At the DFT (r2SCAN) level, an O atom (bonded to 2 In and 1 Ga; 2.78 Å from the defect) at an O vacancy holding one H (charge -1; as H on metal; the missing O was bonded to 3 In and 1 Ga; nearest metals Zn at 1.4 Å, In at 1.8 Å, In at 2.3 Å, Ga at 3.0 Å and Ga at 3.5 Å) in low-density a-InGaZnO4 (ρ = 5.53 g/cm³) (remark: such values missed their lab check; a learned potential made the glass; metals trap two of the electrons, and in HSE06 such forms are almost never as stable as charge +1; includes a lasting rearrangement of the glass; the sign means little, as η is near 1) shows a C_Q(¹⁷O) of -4.62 MHz and an EFG asymmetry parameter η of 0.90.